Computed values

short-circuited Pt(111)/wurtzite AlN(0001)/Pt(111) capacitor, 8 cation planes thick, fcc Pt strained to fit the film, single domain, with 1/3 O added for each outermost cation at its top interface, polarized away from the top interface, at the interface that the polarization points toward
functional: r2SCAN+rVV10
remark: not checked against measurements; an electrode reconstructed; an interface reacted
number of contacts from film Al to electrode Pt, normalized by interface area: 16.0 per nm²
shortest contact distance between film Al and electrode Pt atoms: 2.50 Å
mean separation of film Al and electrode Pt atoms in contact across the interface: 2.61 Å

a shorted capacitor of wurtzite Al0.67Sc0.33N (0001) between Pt(111) electrodes, 8 cation planes thick, ordered alloy with zigzag chains of the rarer cation, fcc Pt strained to fit the film, abrupt single-domain model, with Ru in place of the metal of the electrode's first plane at its top interface, polarized away from the top interface, at the interface that the polarization points toward
functional: r2SCAN+rVV10
remark: not checked against measurements; an electrode reconstructed
number of contacts from film Al to electrode Pt, normalized by interface area: 7.2 per nm²
shortest contact distance between film Al and electrode Pt atoms: 2.52 Å
mean separation of film Al and electrode Pt atoms in contact across the interface: 2.53 Å
number of contacts from film Sc to electrode Pt, normalized by interface area: 14.5 per nm²
shortest contact distance between film Sc and electrode Pt atoms: 2.69 Å
mean separation of film Sc and electrode Pt atoms in contact across the interface: 3.12 Å